Co_Fe in Zr2Nb3Fe [R-3m] (1 of 4 replaced) was studied in r2SCAN+rVV10, where its density of states within about 0.4 eV of the Fermi energy equals 0.853 states/eV per atom.
Within DFT (PBEsol), Co_Ni in V7Ni [Im-3m] (1 of 4 replaced) is found to have a density of states within about 0.4 eV of the Fermi energy of 1.319 states/eV per atom.
Ge_Sn in Cu3Sn [P6_3/mmc] (1 of 6 replaced) was studied in LDA (VWN), where its density of states within about 0.4 eV of the Fermi energy equals 0.281 states/eV per atom.
ScTiNi5Pd [P4/mmm] was studied in r2SCAN meta-GGA, where its density of states within about 0.4 eV of the Fermi energy equals 0.745 states/eV per atom and its mixing enthalpy with respect to P4/mmm ScTiPd6 and P4/mmm ScTiNi6 equals 44.95 meV/atom.
Within r2SCAN meta-GGA, V_Au^{0} in Sr2Au [I4/mcm] (supercell of 24 atoms) is found to have a density of states within about 0.4 eV of the Fermi energy of 0.771 states/eV per atom.
Y5SnTe4 [I4/m] was studied in MS-B86bl, where its density of states within about 0.4 eV of the Fermi energy equals 0.463 states/eV per atom.
Within r2SCAN+rVV10, Sr2CoO2Cl2 [I4/mmm] is found to have a density of states within about 0.4 eV of the Fermi energy of 0.100 states/eV per atom, a spin polarization near the Fermi level of -41.32 % and a maximum local spin moment of 2.413 Bohr magnetons.
Within r2SCAN meta-GGA, a neutral Al vacancy (next to 3 N) in GaAlNAs [Cm] (36-atom cell) is found to have a density of states within about 0.4 eV of the Fermi energy of 0.188 states/eV per atom.
Within v2-sregTM, a neutral Ru-on-La antisite in SrLaRu2Ge2 [P4mm] (24-atom cell) is found to have a density of states within about 0.4 eV of the Fermi energy of 0.755 states/eV per atom.
Within HSE06 hybrid DFT, Ba2CaLa3Ge3Sn3 [C2] is found to have a density of states within about 0.4 eV of the Fermi energy of 0.579 states/eV per atom.
TiAu4 [C2/m] was studied in r2SCAN+SOC (remark: doubtful: the average over energy may be far from the value at the Fermi level itself, and can even change the other way), where its density of states within about 0.4 eV of the Fermi energy equals 0.670 states/eV per atom.
Within r2SCAN+D3(BJ)-ATM, RuNbO4 [P-42_1m] is found to have a density of states within about 0.4 eV of the Fermi energy of 0.351 states/eV per atom.
Sc_Nb in WC-type NbN (1 of 18 replaced) was studied in DFT (PBEsol), where its density of states within about 0.4 eV of the Fermi energy equals 0.277 states/eV per atom.
P_Te in Nb5Te4 [I4/m] (1 of 12 replaced) was studied in r2SCAN-L, where its density of states within about 0.4 eV of the Fermi energy equals 0.612 states/eV per atom.
Within HSE06 hybrid DFT, Pt_Au in Ba2AuSn3 [Fmmm] (1 of 4 replaced) is found to have a density of states within about 0.4 eV of the Fermi energy of 0.316 states/eV per atom.
Within r2SCAN meta-GGA, Ta2V6Pd [Immm] is found to have a density of states within about 0.4 eV of the Fermi energy of 0.985 states/eV per atom and a mixing enthalpy with respect to I4/mmm Ta8Pd and I4/mmm V8Pd of 16.66 meV/atom.